DFT results

| formula | symmetry | case | experiment | theory | remark | surface energy [J/m²] |
|---|---|---|---|---|---|---|
| B27 titanium monosilicide (001) surface | - | 7.5 Å thick | - | PBEsol | doubtful: it includes the strain energy of another functional's geometry | 2.70 |
| BaNCSCl | P21/m | (010) surface, 4.6 Å film | - | LAK | doubtful: it includes the strain energy of another functional's geometry | 0.29 |
| monoclinic CdHgZnS3 (010) surface | #8 | 8.1 Å thick | - | PBE+D3 | doubtful: it includes the strain energy of another functional's geometry | 0.58 |
| cubic nickel disilicide (111) surface | #225 | 9.3 Å thick | - | PBE | - | 1.03 |
| MoGeSi | I4mm | (110) surface, 4.6 Å film | - | PET-OMAD-S (machine-learned potential) | - | 1.88 |
| trigonal Nb2CN (10-10) surface | #164 | 10.4 Å thick | - | SevenNet-l3i5 (machine-learned potential) | - | 2.16 |
| monoclinic GaAl2 (100) surface | #12 | 21.0 Å thick | - | r2SCAN+D3(BJ) | doubtful: it includes the strain energy of another functional's geometry | 0.92 |
| Pd5Cu2 | C2/m | (100) surface, 10.9 Å film | - | PET-OMat-S (machine-learned potential) | - | 1.52 |
| hexagonal ordered Hf0.5Ti0.5N (11-20) surface | #187 | 7.5 Å thick | - | LDA | - | 3.18 |
| tetragonal CuAsN2 (110) surface | #122 | 8.0 Å thick | - | MACE-MPA-0 (machine-learned potential) | - | 0.43 |
| rhombohedral ordered Cd0.5Zn0.5O (11-20) surface | #160 | 8.3 Å thick | - | LDA | - | 0.91 |
| hcp elemental silver (0001) surface | #194 | 11.8 Å thick | Ag (Fm-3m): mean surface energy = 1.14 J/m² | PBEsol | - | 1.00 |